r2SCAN+rVV10 run on clean InAs(001)-β2(2×4), reaction PH2C(CH3)3(g) → PHC(CH3)3* + H* (dissociative adsorption; PHC(CH3)3 goes to the In atom and H to the As atom) at a threefold atom at the trench's edge and the dimer atom that it bears (bare In and bare As), 2.96 nm² cell finished: new P-In bond length in the product = 2.53 Å, new H-As bond length in the product = 1.51 Å